Calculated properties

Bi2Cu2O2TeS [P4mm] by DFT (r2SCAN) -> average volume per atom 17.9 Å^3/atom
C10H18CuN6S2 [P-1] by r2SCAN+rVV10 -> me* 27.00 m_0
HgSO4 [Pmn2_1] by r2SCAN shifted to the HSE06 gap -> absorption threshold for vertical transitions at α = 1 μm⁻¹ 4.50 eV, calculated blueshift of the absorption onset from the bandgap 1.31 eV, absorption threshold for vertical transitions at α = 10 μm⁻¹ 5.11 eV, α_direct at λ = 589 nm 0.00 per μm, ideal solar cell efficiency for a 0.5 μm thick absorber with direct absorption only 0.0 %
Ba2SrSbN [P4/mmm] by r2SCAN+rVV10 -> unsigned quadrupole coupling constant (QCC) of Sr 160 MHz, highest ν_NQR(Sr) 26.7 MHz, electric field gradient Vzz at Sb -8.16 ×10²¹ V/m², EFG asymmetry (Sb) 0.00, unsigned quadrupole coupling constant (QCC) of Sb 107 MHz, highest ν_NQR(Sb) 32.1 MHz